{"formula": "trigonal CuAu2TaTe4", "sg": "P3_1", "xc": "strained cells' levels (r²SCAN, without spin-orbit coupling)", "electrons' deformation potential [eV]": 0.8}
{"formula": "trigonal Hg2W3MoSe6S2", "sg": "P-3m1", "case": "temperature: 600, bands: hse06, carriers: electrons, doping: 19", "xc": "strained cells' levels (r²SCAN, without spin-orbit coupling)", "electrons' deformation potential [eV]": 1.4}
{"formula": "monoclinic Sb2OSe2", "sg": "C2/m", "xc": "strained cells' levels (r²SCAN, without spin-orbit coupling)", "electrons' deformation potential [eV]": 3.1}
{"formula": "orthorhombic FeSi2", "sg": "Cmce", "xc": "strained cells' levels (r²SCAN, without spin-orbit coupling)", "electrons' deformation potential [eV]": 1.2}